Calculated properties

[DFT (r2SCAN)] (40-43) twin in WC-type TaN (remark: not checked against measurements; a lower structure may exist): work of separation to the crystal's plain, relaxed faces = 3.69 J/m²
[ωB97X-D3(BJ)] gaseous Mo(Si(OH)3)2(CO)5: dipole moment = 0.49 D
[DD-PBE0 on HSE06 geometries] wurtzite AlN in P63mc, Zn on Al's site, charge 0, spin 1/2, about C3v symmetry, nucleus: Al with 4 N at 1.89 to 1.90 Å, 4.91 Å from the atom with the most spin, mean of 3 alike (remark: the isotropic part lacks core polarization): isotropic ²⁷Al hyperfine coupling a = 1.01 MHz, axial ²⁷Al hyperfine coupling b (A∥ = a + 2b) = 1.04 MHz
[LDA on r²SCAN+rVV10 geometries] shorted capacitor of tetragonal (P42/nmc) ZrO2 (100) between O-ended IrO2(100) electrodes, 8 cation planes thick, clamped to the polar phase's lattice, pseudocubic indices, fourfold axis in the plane along the polar phase's long axis, rutile IrO2 strained to fit the film, single domain (remark: not checked against measurements): out-of-plane electric field in the film (magnitude) = 0.0 MV/cm
[PBEsol on r²SCAN+rVV10 geometries] a free-standing (001) film of 6 cation layers cut from monoclinic (P21/c) Hf0.5Zr0.5O2, Hf and Zr in alternate planes, 2×1 cell, bare, doped with 2 Dy for Hf and 1 O vacancy per 53 Å² cell, dopants in the outermost cation layer at the face with the lower vacuum level before doping (remark: the same calculation in r2SCAN+rVV10 missed its lab check): segregation energy from the film's middle (negative if favorable) = -0.777 eV per Dy
[DFT (r2SCAN)] SiO2/Si0.75Ge0.25(001) strained to Si, Si dangling bond (backed by two Si and one Ge, a model of the Pb1 centre) near the interface, 1.0 Å into the Si0.75Ge0.25 from interface 1, total charge 0, reaction: Si• + H2S → Si-SH + H (remark: one path at one site in one model; an end point may not be fully relaxed; not checked against measurements): forward barrier = 1.73 eV
[ωB97M-V/SMD//B3LYP-D4] attack of HCl on Sn(CH3)2(OH)-OSn(OH)2CH3 (a cluster representing a tin-oxo resist) that breaks the Sn–O bond in water, 3 additional explicit water molecules, 1 M preassociated etchant, incoming ligand binds to the metal first (remark: this method missed its lab check; includes the metal's uptake of water; the metal may hold too few waters; forms with a further bridge, which can be much lower, were left out): electronic energy of the reactant complex relative to the separated reactants = -117.4 kJ/mol, electronic energy of the intermediate relative to the separated reactants (with the bond whole and a new group other than water on the metal) = -129.0 kJ/mol, electronic energy of the product complex relative to the separated reactants = -109.5 kJ/mol
[DFT (PBEsol)] bare (110)-oriented Mo, band of the symmetric Mo-C stretch of CH2 bonded to three Mo (mixed with the rock of CH2 bonded to three Mo; 2 modes per cell) at the reacting site after the step Me* → CH2* + H* (earlier: Me is adsorbed alone), supercell cross-section 1.1 nm² (remark: such values missed their lab check in r2SCAN+rVV10; the product may have lower forms): harmonic wavenumber (intensity-weighted mean) = 520 cm-1
[r²SCAN+rVV10] AlN:Mg,Sn (8.33 and 8.33 cat%, respectively), layered hexagonal structure with the layers fixed flat, fully relaxed Al40Mg4Sn4N48 supercell, one special quasi-random structure: effective coordination number of N = 4.5, mean bond length of N = 1.968 Å
[binary-encounter-Bethe (BEB) theory on G0W0 levels//ωB97X-D3(BJ)] gaseous GaI, name: gallium monoiodide (remark: not checked against measurements): electron-impact ionization rate coefficient (Maxwellian electrons, kT = 2 eV) = 7.3e-16 m³/s, electron-impact ionization rate coefficient (Maxwellian electrons, kT = 3 eV) = 4.7e-15 m³/s, electron-impact ionization rate coefficient (Maxwellian electrons, kT = 5 eV) = 2.3e-14 m³/s, electron-impact ionization rate coefficient (Maxwellian electrons, kT = 10 eV) = 9.3e-14 m³/s
[optB88-vdW//rev-vdW-DF2] decomposition of CH3CH2I* to CH3CHI* + H* over Rh(111) in the presence of coadsorbed cyclopentadienyl (Cp) at 1.9 nm⁻², cell cross-section 1.57 nm^2 (remark: the same calculation in rev-vdW-DF2 missed its lab check on clean surfaces' barriers; only an estimate, as no saddle converged; a reactant or product has no intact minimum; further bonds break past the saddle): activation barrier from the adsorbed reactant = 0.45 eV
[HSE06 on r²SCAN geometries] amorphous Ga2O3, O atom (bonded to 3 Ga; 3.93 Å from the defect) at an O vacancy holding two H (charge +2; as one H on metal and a hydroxyl; the missing O was bonded to 3 Ga; nearest metals Ga at 1.7 Å, Ga at 2.1 Å, Ga at 2.9 Å, Ga at 3.3 Å and Ga at 3.4 Å) (remark: such values missed their lab check; a learned potential made the glass): quadrupole coupling C_Q of ¹⁷O = 5.93 MHz